amorphous SiO2 with 4.1 OH groups/nm², surface O atom (bonded to Si, and to C of the adsorbate; 2.2 Å below the adsorbate-free surface's top heavy atom) beside reacted MeCHO (inserted into a surface Si-O bond), θ = 0.69 nm⁻² by r2SCAN+rVV10 (remark: one small patch, and a learned potential made the glass; the surface is metastable, as it has a lower form; other products may be lower) → r(O-Si) 1.62 Å, distance from surface O to the bonded C atom of the adsorbate 1.41 Å
reaction ring-C6* → chain-C6* on Ni/Si-terminated NiSi(111), chain-C6: a chain of bare carbon atoms, ring-C6: a ring of bare carbon atoms by harmonic transition-state theory on RPBE//rev-vdW-DF2 (remark: the surface itself rearranges) → log10 of the rate constant of the forward reaction in s⁻¹ at 200 °C -9.2, log10 of the rate constant of the forward reaction in s⁻¹ at 300 °C -5.0, log10 of the rate constant of the forward reaction in s⁻¹ at 400 °C -2.2, log₁₀ of the backward rate constant kb (s⁻¹) at 300 °C 4.3
polar orthorhombic (Pca21) ZrO2 with La on 12.5% of the cation sites and compensating vacancies on 3.12% of the O sites, with the dopants filling adjacent cation planes in turn, normal to the polar phase's b axis, stress-free, Zr28La4O62 cell, uniform polarization reversal with oxygen crossing the cation planes, through Pbcm by r2SCAN+rVV10 (remark: not checked against measurements; includes an atom's hop to another site) → ferroelectric switching barrier 114.5 meV per formula unit, energy difference between the reversed and initial states at fixed dopant positions 15.0 meV per formula unit, spontaneous polarization Ps (half the switched charge along c) 65.2 μC cm⁻²
ZrOCl + Cl⁺ + 2e⁻ channel in the electron ionization of gas-phase ZrOCl2 by CCSD(T)//ωB97X-D3(BJ) (remark: not checked against measurements) → thermochemical threshold at 0 K 17.97 eV